{"formula": "PbSiGe₂", "sg": "P4̄m2, no. 115", "case": "on the lattice of SnSiGe2", "xc": "SCAN", "remark": "doubtful", "density of states N(E) averaged over approximately EF ± 0.2 eV [states/eV per atom]": 0.065}
{"formula": "CsCl-type AuCd", "case": "+0.5% biaxial strain in the (110) plane", "xc": "DFT-PBEsol", "density of states N(E) averaged over approximately EF ± 0.2 eV [states/eV per atom]": 0.243, "average band velocity magnitude at EF [10⁵ m/s]": 15.15, "ΔE vs. the undeformed cell [meV per atom]": 0.386, "average in-plane normal stress (+ tensile, − compressive) [GPa]": 0.827}
{"formula": "RhNiAl₂", "sg": "P4/mmm, no. 123", "case": "-3.6% biaxial strain in the (001) plane", "xc": "DFT-PBE", "density of states N(E) averaged over approximately EF ± 0.2 eV [states/eV per atom]": 0.346, "average band velocity magnitude at EF [10⁵ m/s]": 5.608, "ΔE vs. the undeformed cell [meV per atom]": 16.84, "average in-plane normal stress (+ tensile, − compressive) [GPa]": -5.829}
{"formula": "YSn₃", "sg": "Fm3̄m, no. 225", "xc": "RPBE", "density of states N(E) averaged over approximately EF ± 0.2 eV [states/eV per atom]": 0.704, "average band velocity magnitude at EF [10⁵ m/s]": 6.155}
{"formula": "TiCoNiSi₆", "sg": "P3m1, no. 156", "case": "-2% uniaxial strain along [1-100]", "xc": "DFT-PBEsol", "remark": "doubtful: the average over energy may be far from the value at the Fermi level itself, and can even change the other way", "density of states N(E) averaged over approximately EF ± 0.2 eV [states/eV per atom]": 0.249}
{"formula": "LaZrBr₂", "sg": "R3m, no. 160", "xc": "LDA (VWN)", "remark": "doubtful: the average over energy may be far from the value at the Fermi level itself, and can even change the other way", "density of states N(E) averaged over approximately EF ± 0.2 eV [states/eV per atom]": 1.149}
{"formula": "PdNi", "sg": "R3̄m, no. 166", "xc": "rVV10", "density of states N(E) averaged over approximately EF ± 0.2 eV [states/eV per atom]": 1.502, "average band velocity magnitude at EF [10⁵ m/s]": 2.987, "electron spin polarization in an energy window around EF [%]": -75.85, "maximum site-projected spin moment [μB]": 0.816}
{"formula": "Ag₂Ni₃Sn₂", "sg": "C2/m, no. 12", "case": "+1.5% uniaxial strain along [010], other dimensions held", "xc": "DFT-PBE", "density of states N(E) averaged over approximately EF ± 0.2 eV [states/eV per atom]": 0.648, "ΔE vs. the undeformed cell [meV per atom]": 1.378, "uniaxial stress (tension positive) [GPa]": 1.704}
{"formula": "CoAg", "sg": "P6̄m2, no. 187", "case": "-1.2% uniaxial strain along [1-100]", "xc": "WC", "density of states N(E) averaged over approximately EF ± 0.2 eV [states/eV per atom]": 1.171, "average band velocity magnitude at EF [10⁵ m/s]": 3.004, "electron spin polarization in an energy window around EF [%]": -74.30, "maximum site-projected spin moment [μB]": 1.771}
{"formula": "TiNbN₂", "sg": "P4/mmm, no. 123", "case": "on the lattice of ZrNbN2", "xc": "LAK", "density of states N(E) averaged over approximately EF ± 0.2 eV [states/eV per atom]": 0.530}
{"formula": "LaWP3", "sg": "R-3c", "xc": "DFT-PBE", "remark": "doubtful", "density of states N(E) averaged over approximately EF ± 0.2 eV [states/eV per atom]": 0.368}
{"formula": "Ge2SbGaTe5", "sg": "P3m1", "case": "-1.6% biaxial strain in the (0001) plane", "xc": "DFT-PBE", "density of states N(E) averaged over approximately EF ± 0.2 eV [states/eV per atom]": 0.320}
{"formula": "CaPd₂As₂", "sg": "I4/mmm, no. 139", "case": "-4.5% biaxial strain in the (001) plane, other dimensions held", "xc": "DFT-r2SCAN", "density of states N(E) averaged over approximately EF ± 0.2 eV [states/eV per atom]": 0.365, "ΔE vs. the undeformed cell [meV per atom]": 56.78, "average in-plane normal stress (+ tensile, − compressive) [GPa]": -11.79}
{"formula": "niobium(IV) selenide (NbSe₂)", "case": "2D sheet, +1.5% uniaxial strain in its plane, at right angles to a shortest lattice vector, other dimensions held", "xc": "GFN1-xTB (tight binding)", "density of states N(E) averaged over approximately EF ± 0.2 eV [states/eV per atom]": 1.597, "ΔE vs. the undeformed cell [meV per atom]": 0.933, "uniaxial stress (tension positive) [N/m]": 0.557}
{"formula": "TaNb₄CN₄", "sg": "P6̄m2, no. 187", "xc": "DFT-PBEsol", "density of states N(E) averaged over approximately EF ± 0.2 eV [states/eV per atom]": 0.302}
{"formula": "Ag₂HgTiO₄", "sg": "P3̄m1, no. 164", "xc": "PW91", "density of states N(E) averaged over approximately EF ± 0.2 eV [states/eV per atom]": 0.956}